Ni3Sn4(100) on Si2N2O(110) was studied in r2SCAN+rVV10 with HSE06 band edges (remark: this method failed a lab check: a barrier's change between two metals on one substrate), where its electron barrier equals 4.19 eV and its hole barrier equals 2.46 eV. the NiAl(110)/Ni3B(010) interface was studied in r2SCAN+rVV10, where its work of separation equals 4.16 J/m², its shortest distance across equals 2.24 Å and its contact potential equals -0.0605 eV. the Al0.125Ga0.875N/Al0.3125Ga0.6875N heterojunction grown on AlN(0001) was studied in HSE06 + SOC (remark: this method failed a lab check: barrier for holes), where its hole barrier from the first layer into the second equals 0.151 eV. Within r2SCAN+rVV10 with HSE06 band edges, Pd(111) on SrZrN2(10-14) (remark: this method failed a lab check: a barrier's change between two metals on one substrate) is found to have an electron barrier of 0.253 eV and a hole barrier of 0.895 eV. Within r2SCAN+rVV10 with HSE06 band edges, monolayer SrFI stacked on monolayer TiNBr is found to have an electron barrier from the lower sheet into the upper of 3.58 eV. Within r2SCAN+rVV10, rhombohedral ordered Sn0.125Ge0.875Te (R3m, rhombohedral) is found to have a formation energy of -0.1 eV/atom. arsenene on GeH was studied in r2SCAN+rVV10 with HSE06 band edges (remark: this method failed a lab check: barrier for holes), where its hole barrier from the lower sheet into the upper equals 0.567 eV. Within r2SCAN+rVV10 with HSE06 band edges, the ZnSe2(100)/SrSe(100) heterointerface is found to have a valence offset (film less substrate) of -0.00631 eV and a conduction offset (film less substrate) of -1.29 eV. Fm-3m MgS(100) on Pnma YCrO3(001) was studied in r2SCAN+rVV10, where its work of separation equals 1.13 J/m², its shortest distance across equals 2.04 Å and its interface dipole equals 0.0497 eV. ScS(100) on Bi2SiO5(110) was studied in r2SCAN+rVV10 with HSE06 band edges (remark: this method failed a lab check: a barrier's change between two metals on one substrate), where its electron barrier equals 0.272 eV and its hole barrier equals 3.47 eV. Within an estimate of the branch point (r2SCAN), cubic zinc telluride (F-43m, cubic) is found to have a height of the branch point above the valence-band top of 0.80 eV. Within G0W0 from r2SCAN (with r2SCAN's spin-orbit coupling added), orthorhombic NaCdAlF6 (Pnma, orthorhombic) is found to have a calculated least direct gap by G0W0 with spin-orbit coupling of 9.34 eV and a calculated excess of the least direct gap over the band gap by G0W0 with spin-orbit coupling of 0.07 eV. the KLuS2(10-11)/TiO2(100) [P42/mnm] heterointerface was studied in r2SCAN+rVV10 with HSE06 band edges, where its valence offset (film less substrate) equals 2.39 eV and its conduction offset (film less substrate) equals 2.30 eV. Within r2SCAN+rVV10 with HSE06 band edges, the Ba2PCl(10-14)/SnO2(110) heterointerface, lattice match 3 is found to have a valence offset (film less substrate) of 1.98 eV and a conduction offset (film less substrate) of 0.944 eV. Within r2SCAN+rVV10, PtSeS on Cu2WS4 is found to have a binding energy of 13.4 meV/Å², a spacing of 3.15 Å and an interface dipole of 0.105 eV. the CaCN2(01-12)/NaO(10-10) interface was studied in r2SCAN+rVV10, where its work of separation equals 0.753 J/m², its shortest distance across equals 2.32 Å and its interface dipole equals 0.771 eV.